lithium trifluoroberyllate in R-3 / r²SCAN+rVV10 / volume per atom 16.5 Å3/atom
Na2AuC6 in P-3m1, wavelength: 633, thickness: 10 / GGA-PBE / smallest principal value of ħω_p 1.91 eV / spectral width of the transparent region above the lowest plasmon frequency 0.57 eV / reflectivity at 633 nm 5 % / localized surface plasmon resonance quality factor −ε1/ε2 at 633 nm 0.00 / L* 42 / red–green coordinate a* -2
TiWO2(PO4)2 in P4/n / r²SCAN / electronic dielectric permittivity εel (r2SCAN meta-GGA) 4.11
Ba2NCl in R-3m / r²SCAN+rVV10 / minimum optical vibrational frequency 68 cm^-1 / highest Γ-point phonon frequency including LO–TO splitting 421 cm^-1 / summed width of the hyperbolic frequency windows 243 cm^-1